Calculated properties

In₅GaP₄Sb₂ in Cm, No. 8
functional: r²SCAN
average nearest-neighbor distance around Ga (CN = 4): 2.490 Å
average nearest-neighbor distance around In (CN = 4): 2.649 Å

Pd₂GaS₃ in Cm, No. 8
functional: r²SCAN
average nearest-neighbor distance around Ga (CN = 4): 2.315 Å

Cu₄GaFe₃S₈ in C2, No. 5
functional: r²SCAN
remark: not the ground state
average nearest-neighbor distance around Ga (CN = 4): 2.291 Å
average nearest-neighbor distance around Fe (CN = 4): 2.287 Å

InAl₂Ga₂BP₆ in Cm, No. 8
functional: HSE
average nearest-neighbor distance around Ga (CN = 4): 2.386 Å
average nearest-neighbor distance around Al (CN = 4): 2.347 Å

AlGa₅PAs₂Sb₃ in Cm, No. 8
functional: HSE
average nearest-neighbor distance around Ga (CN = 4): 2.540 Å
average nearest-neighbor distance around Al (CN = 4): 2.575 Å

Mg₂AlGaTe₂Se₃ in C2/m, No. 12
functional: rev-vdW-DF2
average nearest-neighbor distance around Ga (CN = 4): 2.559 Å
average nearest-neighbor distance around Al (CN = 4): 2.522 Å

Sc₆InGaAl₄N₁₂ in Cm, No. 8
functional: r²SCAN
average nearest-neighbor distance around Ga (CN = 4): 1.969 Å
average nearest-neighbor distance around In (CN = 4): 2.134 Å

MgScGaSe₄ in P222, No. 16
functional: HSE
average nearest-neighbor distance around Ga (CN = 4): 2.428 Å

In₂AlGa₃As₄Sb₂ in P1, No. 1
functional: r²SCAN
average nearest-neighbor distance around Ga (CN = 4): 2.540 Å

In₂AlGaP₂As₂ in P2, No. 3
functional: HSE
average nearest-neighbor distance around Ga (CN = 4): 2.439 Å
average nearest-neighbor distance around Al (CN = 4): 2.433 Å